With transition-state theory on ωB97M-V//r2SCAN+rVV10, we obtain for the reaction O-H* + RuCp2 → O-Ru(C5H5)* + CpH (RuCp2 = bis(cyclopentadienyl)ruthenium) on 4H-SiC(0001) with each outermost Si atom capped by a single OH (0.98 nm² cell, gas at 10 Pa) (remark: r2SCAN+rVV10 missed its lab check on sticking probabilities; a lower path may exist; on the hexagonally stacked one of this polytype's two terraces) a Arrhenius activation energy of the reaction from the adsorbed state (250 °C) of 2.97 eV, a log10 of the rate constant of the reaction from the adsorbed state in s⁻¹ (250 °C) of -16.2, a log10 of the reverse rate constant in s⁻¹ (250 °C) of -1.3 and a log10 of the reaction probability per collision (250 °C) of -27.5.
Calculations on the reaction C6H11O* + H* → C6H12O at a full inhibitor layer of 3-hexyne (bound by hexyne + H* → C6H11*; 3.1 per nm²) on TiN(111) ending in a complete oxygen layer at the would-be nitrogen sites, with every third O atom bonded to H (1.62 nm² cell) with RPBE//r2SCAN+rVV10 (remark: r2SCAN+rVV10 missed its lab check on layers' densities and losses) yield an activation barrier of 1.33 eV, a reaction energy (to the adsorbed products) of 0.97 eV, a reaction energy (to the separated products) of -0.36 eV and a desorption energy of the gaseous product of -1.33 eV.
With transition-state theory on rev-vdW-DF2//r2SCAN+rVV10, we obtain for bis(ethylcyclopentadienyl)ruthenium adsorbed on a full inhibitor layer of ethanol (bound by EtOH + OH* → C2H5O* + H2O; 3.4 per nm²) on amorphous MoO3 with 4.1 OH per nm² (a model of molybdenum's native oxide) (1.46 nm² cell, gas at 10 Pa) (remark: not checked against measurements; its electronic state is in doubt; one patch of a glass that a learned potential made; with estimated vibrations) a log10 of the equilibrium fractional coverage by the intact molecule, ignoring reactions (250 °C) of -6.8.
With transition-state theory on optB88-vdW//r2SCAN+rVV10, we obtain for the reaction Ru(cymene)(chd) → Ru(cymene)* + chd (Ru(cymene)(chd) = (1,3-cyclohexadiene)(p-cymene)ruthenium) on hydroxylated monoclinic ZrO2 (-111) surface with a bridging OH density of 4.5 nm⁻² (1.33 nm² cell, gas at 10 Pa) (remark: r2SCAN+rVV10 missed its lab check on sticking probabilities; a higher saddle may lie on the way; a lower path may exist; an approximate top, which may be no true saddle; crowded by its periodic images; other bonds change too) a Arrhenius activation energy of the reaction from the adsorbed state (250 °C) of 2.28 eV, a log10 of the rate constant of the reaction from the adsorbed state in s⁻¹ (250 °C) of -7.7, a log10 of the reverse rate constant in s⁻¹ (250 °C) of 3.1 and a log10 of the reaction probability per collision (250 °C) of -15.1.
Calculations on the reaction HfCl4 → HfCl4* (between the inhibitors) at a full inhibitor layer of 3-hexyne (bound by hexyne + H* → C6H11*; 2.8 per nm²) on Cu2O(100) surface bearing 5.6 bridging OH groups per nm², representing the native oxide of copper (1.43 nm² cell) with HSE06-D3(BJ)//r2SCAN+rVV10 (remark: not checked against measurements) yield a reaction energy (from the separated reactants to the adsorbed products) of -1.80 eV.
With transition-state theory on HSE06-D3(BJ)//r2SCAN+rVV10, we obtain for the reaction O-[C3H9Si]* + Al(iBu)3 → O-Al(iBu)2* + [C3H9Si]iBu (Al(iBu)3 = triisobutylaluminium) at a full inhibitor layer of (dimethylamino)trimethylsilane (bound by SiMe3(NMe2) + H* → SiC3H9* + C2H7N; 0.7 per nm²) on SiOCH, modeled as methylated amorphous SiO2 with 2.8 Si-CH3 and 1.4 OH per nm² (1.45 nm² cell, gas at 10 Pa) (remark: not checked against measurements; one patch of a glass that a learned potential made; the slab may have a lower form; with estimated vibrations) a log10 of the net rate per site in s⁻¹, ignoring competing reactions (150 °C) of -16.1, a log10 of the net rate per site in s⁻¹, ignoring competing reactions (250 °C) of -13.8 and a log10 of the net rate per site in s⁻¹, ignoring competing reactions (350 °C) of -12.2.
With transition-state theory on optB88-vdW//r2SCAN+rVV10, we obtain for tricarbonyl(trimethylenemethane)ruthenium adsorbed on a full inhibitor layer of aniline (bound by aniline → C6H6N* + H*; 1.7 per nm²), less one molecule per cell, on bare amorphous HfO2 (1.19 nm² cell) (remark: not checked against measurements; one patch of a glass that a learned potential made; the reference layer relaxed to a lower form; with estimated vibrations) a Arrhenius activation energy of molecular desorption (250 °C) of 1.06 eV, a log10 of the rate constant of molecular desorption in s⁻¹ (150 °C) of 5.2, a log10 of the rate constant of molecular desorption in s⁻¹ (250 °C) of 7.7 and a log10 of the rate constant of molecular desorption in s⁻¹ (350 °C) of 9.3.
Calculations on RuO4 adsorbed on hydroxylated rutile SnO2(110), with 4.7 terminal OH and 4.7 bridging OH per nm² (1.29 nm² cell) with HSE06-D3(BJ)//r2SCAN+rVV10 (remark: not checked against measurements; sensitive to the slab's thickness) yield a molecular adsorption energy (negative if bound) of -0.52 eV.